## film of ZnPtF6(11-20) (R-3) on LiNbO3(11-20) (R3c)
r2SCAN+rVV10 with HSE06 band edges results
barrier height for holes going from ZnPtF6 to LiNbO3: -0.92 eV
barrier height for electrons going from LiNbO3 to ZnPtF6: -1.69 eV

## film of In2O3(110) (Ia-3) on CaPtO3(110) (Cmcm)
r2SCAN+rVV10 with HSE06 band edges results
barrier height for holes going from In2O3 to CaPtO3: -1.39 eV
barrier height for electrons going from CaPtO3 to In2O3: -1.90 eV

## RbLuO2(10-14) (R-3m) covered by LiGa(111) (Fd-3m)
r2SCAN+rVV10 results
minimum interfacial distance: 1.83 Å
interface dipole: 1.97 eV

## largely disordered MgV on an a-HfO2 substrate
r2SCAN results
remark: a learned potential made the glass
metal work function after separation from the dielectric: 3.513 eV
rigid work of separation: 2.627 J/m²

## HgCdTe2(100) (P-4m2) [zincblende (110)] covered by ZnSe(110) (F-43m)
r2SCAN+rVV10 results
separation work: 0.16 J/m²
minimum interfacial distance: 2.73 Å
interface dipole: 0.28 eV

## film of AgScO2(01-12) (R-3m) on Rb2CaH4(001) (I4/mmm)
r2SCAN+rVV10 with HSE06 band edges results
barrier height for holes going from AgScO2 to Rb2CaH4: -0.08 eV
barrier height for electrons going from Rb2CaH4 to AgScO2: -0.99 eV

## KTaO3/YGaxIn1−xO3 (x = 0.5) heterostructure, pseudomorphic on YGa0.5In0.5O3(001)
a dielectric-dependent hybrid with spin–orbit coupling results
remark: this method failed a lab check: barrier for electrons
barrier height for electrons going from KTaO3 to YGa0.5In0.5O3: 1.690 eV

## a-ScSmO3/GaN interface
r2SCAN with hybrid band edges results
remark: a learned potential made the glass; 4f levels left out
barrier height for holes going from GaN to ScSmO3: 0.936 eV

## AlAs (F-43m)
dielectric-dependent hybrid r2SCAN results
calculated Eg (with SOC): 2.27 eV
measured: band gap = 2.2 eV (zinc blende, 300 K)

## BiVO4(010) (Pbcn) covered by TeO2(100) (P4_12_12)
r2SCAN+rVV10 results
separation work: 0.35 J/m²
minimum interfacial distance: 2.37 Å
interface dipole: -0.55 eV

## a-Si0.7Y0.3O1.35N0.34/GaN interface
r2SCAN results
remark: a learned potential made the glass
gate dielectric density: 3.299 g/cc
electronic contribution to the insulator's dielectric constant: 2.968

## CaPtF6(01-12) (R-3) covered by YPO4(110) (I4_1/amd)
r2SCAN+rVV10 results
separation work: 0.61 J/m²
minimum interfacial distance: 2.42 Å
interface dipole: 0.37 eV